Simulation summary

[PBE] tetragonal CoNiSi₄ in P4/mmm, #123: volume = 13.0 Å³ per atom